1. amorphous InGaZnO4, Zn atom (bonded to 4 O; 2.98 Å from the defect) at an O vacancy holding one H (charge +1; as H on metal; the missing O was bonded to 1 In, 1 Ga and 1 Zn; nearest metals Ga at 1.7 Å, Zn at 2.1 Å, In at 2.3 Å, Zn at 2.8 Å and Zn at 3.0 Å): r²SCAN (remark: such values missed their lab check; a learned potential made the glass) ⁶⁷Zn quadrupole coupling C_Q (eQV_zz/h) 33.1 MHz, electric field gradient asymmetry parameter 0.68
2. a-InGaZnO (In:Ga:Zn = 2:1:1), Zn atom (bonded to 4 O; 2.69 Å from the defect) at interstitial H (charge -1; as H on metal; nearest metals Ga at 1.8 Å, In at 2.1 Å, Zn at 2.6 Å, Zn at 2.7 Å and In at 3.0 Å): HSE06 on r2SCAN geometries (remark: such values missed their lab check; a learned potential made the glass; usually not the lowest form at this charge) ⁶⁷Zn quadrupole coupling C_Q (eQV_zz/h) -21.5 MHz
3. a-InGaZnO (In:Ga:Zn = 1:4:1), Zn atom (neighbours O at 1.94, 1.95, 2.26 and 2.36 Å; H at 1.58 Å; nearest metal Ga at 2.92 Å; 1.58 Å from the defect) at interstitial H (charge -1; as H on metal; nearest metals Zn at 1.6 Å, Ga at 1.8 Å, Ga at 2.7 Å, Ga at 3.4 Å and Ga at 3.4 Å): LAK on r2SCAN geometries (remark: such values missed their lab check; a learned potential made the glass; usually not the lowest form at this charge) ⁶⁷Zn quadrupole coupling C_Q (eQV_zz/h) 28.6 MHz, electric field gradient asymmetry parameter 0.65
4. amorphous GaZnO_x (Ga/Zn = 1/5), Zn atom (bonded to 4 O; 3.75 Å from the defect) at an O vacancy holding one H (charge -1; as H on metal; the missing O was bonded to 4 Zn; nearest metals Zn at 1.4 Å, Zn at 1.6 Å, Zn at 1.8 Å, Zn at 2.2 Å and Zn at 3.6 Å): LAK on r2SCAN geometries (remark: such values missed their lab check; a learned potential made the glass; metals trap two of the electrons, and in HSE06 such forms are almost never as stable as charge +1; the sign means little, as η is near 1) ⁶⁷Zn quadrupole coupling C_Q (eQV_zz/h) 25.9 MHz
5. a-InGaZnO (In:Ga:Zn = 1:2:1), Zn atom (bonded to 3 O at 1.88 to 1.96 Å), defect-free quenched configuration #3: r²SCAN (remark: such values missed their lab check; a learned potential made the glass) ⁶⁷Zn quadrupole coupling C_Q (eQV_zz/h) 49.9 MHz, electric field gradient asymmetry parameter 0.48
6. amorphous InZnO_x (In/Zn = 1/1), Zn atom (bonded to 4 O; 3.97 Å from the defect) at an O vacancy (charge +2; the missing O was bonded to 4 In; nearest metals In at 2.1 Å, In at 2.3 Å, In at 2.3 Å, In at 2.6 Å and Zn at 3.0 Å): r²SCAN (remark: such values missed their lab check; a learned potential made the glass) ⁶⁷Zn quadrupole coupling C_Q (eQV_zz/h) -7.9 MHz, electric field gradient asymmetry parameter 0.57
7. amorphous InZnO_x (In/Zn = 1/3), Zn atom (bonded to 4 O; 3.35 Å from the defect) (the higher in coupling of 2 such) at an O vacancy holding one H (charge +1; as H on metal; the missing O was bonded to 4 Zn; nearest metals Zn at 1.7 Å, Zn at 2.0 Å, Zn at 2.4 Å, Zn at 2.6 Å and Zn at 3.4 Å): LAK on r2SCAN geometries (remark: such values missed their lab check; a learned potential made the glass; includes a lasting rearrangement of the glass) ⁶⁷Zn quadrupole coupling C_Q (eQV_zz/h) 19.2 MHz
8. amorphous In-Ga-Zn oxide (In:Ga:Zn = 2:1:2), Zn atom (bonded to 4 O; 3.42 Å from the defect) at an O vacancy (charge +2; the missing O was bonded to 3 In; nearest metals In at 2.5 Å, In at 2.5 Å, In at 2.5 Å, In at 3.3 Å and Zn at 3.4 Å): HSE06 on r2SCAN geometries (remark: such values missed their lab check; a learned potential made the glass; includes a lasting rearrangement of the glass) ⁶⁷Zn quadrupole coupling C_Q (eQV_zz/h) 13.5 MHz
9. a-InGaZnO (In:Ga:Zn = 5:1:6), Zn atom (neighbours O at 2.00, 2.00, 2.02, 2.05 and 2.44 Å; nearest metal Zn at 2.90 Å; 2.25 Å from the defect) at an O vacancy (charge +2; the missing O was bonded to 2 In and 2 Zn; nearest metals Zn at 2.3 Å, In at 2.4 Å, Zn at 2.5 Å, In at 2.6 Å and Zn at 3.0 Å): r²SCAN (remark: such values missed their lab check; a learned potential made the glass; the sign means little, as η is near 1) ⁶⁷Zn quadrupole coupling C_Q (eQV_zz/h) -16.6 MHz, electric field gradient asymmetry parameter 0.91
10. amorphous In-Ga-Zn oxide (In:Ga:Zn = 1:1:4), Zn atom (with a share of the trapped electrons; neighbours O at 1.92, 1.96 and 1.98 Å; nearest metal Ga at 2.41 Å; 2.19 Å from the defect) at interstitial H (charge -1; as a hydroxyl; nearest metals Zn at 2.2 Å, Zn at 2.4 Å, Zn at 2.4 Å, Ga at 2.6 Å and In at 2.9 Å): LAK on r2SCAN geometries (remark: such values missed their lab check; a learned potential made the glass; it may ionize in a larger cell; metals trap two of the electrons, and in HSE06 such forms are almost never as stable as charge +1) ⁶⁷Zn quadrupole coupling C_Q (eQV_zz/h) 14.5 MHz, electric field gradient asymmetry parameter 0.59
11. amorphous InZnO_x (In/Zn = 2/1), Zn atom (bonded to 4 O; 3.04 Å from the defect) at interstitial H (charge -1; as H on metal; nearest metals Zn at 1.7 Å, In at 1.8 Å, Zn at 3.0 Å, In at 3.2 Å and In at 3.3 Å): LAK on r2SCAN geometries (remark: such values missed their lab check; a learned potential made the glass; usually not the lowest form at this charge; the sign means little, as η is near 1) ⁶⁷Zn quadrupole coupling C_Q (eQV_zz/h) 25.5 MHz
12. amorphous In-Zn oxide (In:Zn = 1:5), Zn atom (bonded to 5 O at 2.00 to 2.18 Å), defect-free, quenched sample 2: r2SCAN with semicore states (remark: such values missed their lab check; a learned potential made the glass) ⁶⁷Zn quadrupole coupling C_Q (eQV_zz/h) 18.4 MHz
13. amorphous In-Ga-Zn oxide (In:Ga:Zn = 2:1:3), Zn atom (bonded to 4 O; to 5 O without the defect; 2.34 Å from the defect) at interstitial H (charge +1; as a hydroxyl; nearest metals Zn at 2.3 Å, Zn at 2.3 Å, Zn at 2.7 Å, Zn at 2.7 Å and Ga at 2.8 Å): LAK on r2SCAN geometries (remark: such values missed their lab check; a learned potential made the glass) ⁶⁷Zn quadrupole coupling C_Q (eQV_zz/h) 23.3 MHz
14. amorphous In-Ga-Zn oxide (In:Ga:Zn = 1:1:2), Zn atom (bonded to 4 O; 2.75 Å from the defect) at interstitial H (charge +1; as a hydroxyl; nearest metals In at 2.5 Å, Zn at 2.5 Å, In at 2.7 Å, In at 2.7 Å and Zn at 2.7 Å): r²SCAN (remark: such values missed their lab check; a learned potential made the glass) ⁶⁷Zn quadrupole coupling C_Q (eQV_zz/h) -22.3 MHz, electric field gradient asymmetry parameter 0.85
15. a-InGaZnO (In:Ga:Zn = 3:2:1), Zn atom (bonded to 4 O at 2.03 to 2.11 Å), defect-free quenched configuration #2: HSE06 on r2SCAN geometries (remark: such values missed their lab check; a learned potential made the glass) ⁶⁷Zn quadrupole coupling C_Q (eQV_zz/h) 15.6 MHz
16. amorphous In-Ga-Zn oxide (In:Ga:Zn = 1:3:2), Zn atom (bonded to 4 O; 3.28 Å from the defect) at an O vacancy holding one H (charge +1; as H on metal; the missing O was bonded to 2 Ga and 1 Zn; nearest metals Ga at 1.7 Å, Zn at 1.9 Å, Ga at 2.1 Å, Ga at 2.9 Å and In at 3.5 Å): LAK on r2SCAN geometries (remark: such values missed their lab check; a learned potential made the glass) ⁶⁷Zn quadrupole coupling C_Q (eQV_zz/h) 23.4 MHz
17. a-InGaZnO (In:Ga:Zn = 4:1:1), Zn atom (bonded to 4 O; 2.71 Å from the defect) at an O vacancy holding two H (charge +2; as one H on metal and a hydroxyl; the missing O was bonded to 3 In and 1 Ga; nearest metals In at 2.2 Å, In at 2.2 Å, In at 2.3 Å, Ga at 2.4 Å and In at 3.1 Å): LAK on r2SCAN geometries (remark: such values missed their lab check; a learned potential made the glass) ⁶⁷Zn quadrupole coupling C_Q (eQV_zz/h) 15.8 MHz
18. amorphous In-Ga-Zn oxide (In:Ga:Zn = 1:3:6), Zn atom (bonded to 4 O; 3.34 Å from the defect) at an O vacancy holding one H (charge +1; as H on metal; the missing O was bonded to 1 In, 2 Ga and 1 Zn; nearest metals Ga at 1.8 Å, Zn at 1.9 Å, In at 2.6 Å, Ga at 2.9 Å and Ga at 3.3 Å): r²SCAN (remark: such values missed their lab check; a learned potential made the glass; includes a lasting rearrangement of the glass) ⁶⁷Zn quadrupole coupling C_Q (eQV_zz/h) 35.3 MHz, electric field gradient asymmetry parameter 0.30
19. amorphous Ga-Zn oxide (Ga:Zn = 1:2), Zn atom (bonded to 4 O; 3.26 Å from the defect) at interstitial H (charge +1; as a hydroxyl; nearest metals Zn at 2.5 Å, Zn at 2.5 Å, Zn at 2.5 Å, Zn at 2.9 Å and Ga at 2.9 Å): LAK on r2SCAN geometries (remark: such values missed their lab check; a learned potential made the glass) ⁶⁷Zn quadrupole coupling C_Q (eQV_zz/h) -14.2 MHz
20. a-InGaZnO (In:Ga:Zn = 3:1:2), Zn atom (bonded to 4 O; 2.89 Å from the defect) at interstitial H (charge -1; as a hydroxyl; nearest metals Zn at 2.4 Å, Zn at 2.4 Å, Zn at 2.6 Å, In at 2.6 Å and In at 2.7 Å): HSE06 on r2SCAN geometries (remark: such values missed their lab check; a learned potential made the glass; it may ionize in a larger cell; metals trap two of the electrons, and in HSE06 such forms are almost never as stable as charge +1; the sign means little, as η is near 1) ⁶⁷Zn quadrupole coupling C_Q (eQV_zz/h) -25.1 MHz